At the DFT (PBE) level, LiGaGe2Se6 in Cc shows a ΔH_f of -0.51 eV/atom.